Simulation summary

- In2SnBi2 (C2/m): Meep, on r2SCAN+rVV10 extinction ratio of the wire-grid polariser at a wavelength of 193 nm 2.5 dB, TM transmittance of the wire-grid polarizer at 193 nm 29 %
- trigonal Bi2La3Se (P-3m1): Meep, on r2SCAN+rVV10 extinction ratio of the wire-grid polariser at a wavelength of 193 nm 18.8 dB, TM transmittance of the wire-grid polarizer at 193 nm 30 %
- trigonal Bi2Ge2S5 (P-3m1): Meep, on r2SCAN+D4 with the gap of HSE06 extinction ratio of the wire-grid polariser at a wavelength of 193 nm 8.2 dB, TM transmittance of the wire-grid polarizer at 193 nm 25 %
- MnSi2O6 (P42/mnm): Meep, on r2SCAN+U with the gap of HSE06 extinction ratio of the wire-grid polariser at a wavelength of 193 nm 33.1 dB, TM transmittance of the wire-grid polarizer at 193 nm 27 %
- tetragonal copper(II) chromite (CuCr2O4) (I41/amd), gap: HSE06, wavelength: 193, period: 100, width: 30, height: 150: an index that was given by hand (remark: with an index that was given by hand) extinction ratio of the wire-grid polariser at a wavelength of 193 nm 24.8 dB, TM transmittance of the wire-grid polarizer at 193 nm 33 %, real part of the film's complex refractive index at 193 nm 2.02, Im(ñ) of the film at 193 nm 0.89
- delafossite AgScO2 (R-3m): Meep, on r2SCAN with the gap of HSE06 extinction ratio of the wire-grid polariser at a wavelength of 193 nm 34.7 dB, TM transmittance of the wire-grid polarizer at 193 nm 29 %
- monoclinic Fe5O13P3 (P21/m): Meep, on r2SCAN+U with the gap of HSE06 extinction ratio of the wire-grid polariser at a wavelength of 193 nm 6.5 dB, TM transmittance of the wire-grid polarizer at 193 nm 64 %
- monoclinic O9Sr2V3 (Cc), gap: HSE06, wavelength: 193, period: 100, width: 30, height: 200: Meep, on r2SCAN+U with the gap of HSE06 extinction ratio of the wire-grid polariser at a wavelength of 193 nm 49.3 dB, TM transmittance of the wire-grid polarizer at 193 nm 18 %
- monoclinic Ag2MgSe4Si (Pc): Meep, on r2SCAN+rVV10 with the gap of HSE06 extinction ratio of the wire-grid polariser at a wavelength of 193 nm 35.8 dB, TM transmittance of the wire-grid polarizer at 193 nm 25 %
- defect chalcopyrite zinc aluminum telluride: Meep, on r2SCAN with the gap of HSE06 extinction ratio of the wire-grid polariser at a wavelength of 193 nm 21.4 dB, TM transmittance of the wire-grid polarizer at 193 nm 32 %
- monoclinic AgBaErS3 (C2/m): Meep, on r2SCAN with the gap of HSE06 extinction ratio of the wire-grid polariser at a wavelength of 193 nm 35.6 dB, TM transmittance of the wire-grid polarizer at 193 nm 24 %
- rhombohedral Sb4Te3 (R-3m), gap: HSE06, wavelength: 193, period: 100, width: 30, height: 150: Meep, on r2SCAN extinction ratio of the wire-grid polariser at a wavelength of 193 nm 14.6 dB, TM transmittance of the wire-grid polarizer at 193 nm 25 %
- hexagonal AlBiMg14 (P-6m2): Meep, on r2SCAN extinction ratio of the wire-grid polariser at a wavelength of 193 nm -2.1 dB, TM transmittance of the wire-grid polarizer at 193 nm 30 %
- tetragonal Ga2NaSn2 (I4/mmm): Meep, on r2SCAN+rVV10 extinction ratio of the wire-grid polariser at a wavelength of 193 nm 4.2 dB, TM transmittance of the wire-grid polarizer at 193 nm 27 %
- NiO (Fm-3m): Meep, on r2SCAN+U with the gap of HSE06 extinction ratio of the wire-grid polariser at a wavelength of 193 nm 15.6 dB, TM transmittance of the wire-grid polarizer at 193 nm 26 %
- Ba5Sb3O (I4/mcm): Meep, on r2SCAN+rVV10 with the gap of HSE06 extinction ratio of the wire-grid polariser at a wavelength of 193 nm 12.9 dB, TM transmittance of the wire-grid polarizer at 193 nm 25 %
- rhombohedral AsAu4Cd10 (R3m): Meep, on r2SCAN extinction ratio of the wire-grid polariser at a wavelength of 193 nm 3.0 dB, TM transmittance of the wire-grid polarizer at 193 nm 16 %
- orthorhombic Cu4Ho3Sn4 (Immm): Meep, on r2SCAN extinction ratio of the wire-grid polariser at a wavelength of 193 nm 16.3 dB, TM transmittance of the wire-grid polarizer at 193 nm 29 %
- orthorhombic MgO4Sc2 (Cmce): Meep, on r2SCAN with the gap of HSE06 extinction ratio of the wire-grid polariser at a wavelength of 193 nm 6.6 dB, TM transmittance of the wire-grid polarizer at 193 nm 54 %
- hexagonal Be2Re (P63/mmc), gap: HSE06, wavelength: 193, period: 100, width: 30, height: 150: Meep, on r2SCAN extinction ratio of the wire-grid polariser at a wavelength of 193 nm 19.3 dB, TM transmittance of the wire-grid polarizer at 193 nm 29 %
- monoclinic Sc5Se8 (C2/m): Meep, on r2SCAN+rVV10 extinction ratio of the wire-grid polariser at a wavelength of 193 nm 17.1 dB, TM transmittance of the wire-grid polarizer at 193 nm 26 %
- monoclinic Bi3OsTh4 (P2/c): Meep, on r2SCAN+rVV10 extinction ratio of the wire-grid polariser at a wavelength of 193 nm 16.4 dB, TM transmittance of the wire-grid polarizer at 193 nm 33 %
- trigonal Bi4Mg5Nd (P-3m1): Meep, on r2SCAN extinction ratio of the wire-grid polariser at a wavelength of 193 nm 9.2 dB, TM transmittance of the wire-grid polarizer at 193 nm 27 %
- CoRuS4 (P21/c): Meep, on r2SCAN extinction ratio of the wire-grid polariser at a wavelength of 193 nm 28.9 dB, TM transmittance of the wire-grid polarizer at 193 nm 27 %
- tetragonal Ga4Se (I4/m): Meep, on r2SCAN+rVV10 extinction ratio of the wire-grid polariser at a wavelength of 193 nm 6.7 dB, TM transmittance of the wire-grid polarizer at 193 nm 27 %
- Ba3Ag3In (Cmcm): Meep, on r2SCAN extinction ratio of the wire-grid polariser at a wavelength of 193 nm 4.8 dB, TM transmittance of the wire-grid polarizer at 193 nm 18 %
- Mg4TeSe3 (Pmn21): Meep, on r2SCAN with the gap of HSE06 extinction ratio of the wire-grid polariser at a wavelength of 193 nm 29.2 dB, TM transmittance of the wire-grid polarizer at 193 nm 27 %
- Ga5Ge (Cmmm): Meep, on r2SCAN extinction ratio of the wire-grid polariser at a wavelength of 193 nm 2.6 dB, TM transmittance of the wire-grid polarizer at 193 nm 25 %
- Ta (Im-3m): Meep, on r2SCAN extinction ratio of the wire-grid polariser at a wavelength of 193 nm 20.9 dB, TM transmittance of the wire-grid polarizer at 193 nm 47 %
- monoclinic In2O7V2 (C2/m): Meep, on r2SCAN with the gap of HSE06 extinction ratio of the wire-grid polariser at a wavelength of 193 nm 36.9 dB, TM transmittance of the wire-grid polarizer at 193 nm 23 %
- orthorhombic F6GaNaSr (P212121): Meep, on r2SCAN with the gap of HSE06 extinction ratio of the wire-grid polariser at a wavelength of 193 nm 0.0 dB, TM transmittance of the wire-grid polarizer at 193 nm 97 %
- orthorhombic Ni4Pr3Si4 (Immm), gap: HSE06, wavelength: 193, period: 100, width: 30, height: 150: Meep, on r2SCAN extinction ratio of the wire-grid polariser at a wavelength of 193 nm 22.1 dB, TM transmittance of the wire-grid polarizer at 193 nm 30 %